First-principles data

rVV10 run on Sn2Sb2STe4 (P-3m1) finished: calculated occupied-unoccupied gap = 0.045 eV